Simulation summary

[HSE06] monoclinic HfO2, vanadium-for-Hf substitution, charge +2, spin 1/2, about C1 symmetry, nucleus: O with 1 V at 1.87 Å and 3 Hf at 2.29 to 2.78 Å, 2.44 Å from the atom with the most spin (remark: a lower, rearranged state exists): spin-up minus spin-down p occupation in the atom's PAW sphere = 0.089 electrons
[HSE06] m-ZrO2, Ir-for-Zr substitution (IrZr), charge +2, spin 3/2, about C1 symmetry, nucleus: O with 1 Ir at 1.98 Å and 3 Zr at 2.23 to 2.42 Å, 1.98 Å from the atom with the most spin: spin-up minus spin-down p occupation in the atom's PAW sphere = 0.101 electrons
[HSE06] wurtzite GaN in P63mc, no. 186, In–Ca complex (InGa–CaGa), charge +1, spin 1, about Cs symmetry, nucleus: N with 3 Ga at 1.96 to 1.99 Å and 1 Ca at 2.26 Å, with the most spin, mean of 2 alike: spin-up minus spin-down p occupation in the atom's PAW sphere = 0.494 electrons
[HSE06] wurtzite AlN in P63mc, no. 186, Co-for-Al substitution (CoAl), charge -1, spin 3/2, about C3v symmetry, nucleus: N with 3 Al at 1.84 Å and 1 Co at 2.03 Å, 2.03 Å from the atom with the most spin: spin-up minus spin-down p occupation in the atom's PAW sphere = 0.029 electrons
[HSE06] sapphire (Al2O3), Ru-for-Al substitution (RuAl), charge +2, spin 3/2, about C3 symmetry, nucleus: O with 3 Al at 1.91 to 2.08 Å and 1 Ru at 1.96 Å, 1.96 Å from the atom with the most spin, mean of 3 alike: spin-up minus spin-down p occupation in the atom's PAW sphere = 0.045 electrons
[HSE06] hafnium zirconium oxide HfZrO4 in Pc, no. 7, S-for-O substitution (SO), polar orthorhombic phase, Hf and Zr in alternate (001) planes, charge +3, spin 1/2, on the O site with 2 Hf and 1 Zr at a mean 2.11 Å, about C1 symmetry, nucleus: O with 1 S at 2.06 Å, 2 Hf at 2.21 to 2.35 Å and 2 Zr at 2.30 to 2.37 Å, 2.06 Å from the atom with the most spin (remark: this charge is never the stable one): spin-up minus spin-down p occupation in the atom's PAW sphere = 0.257 electrons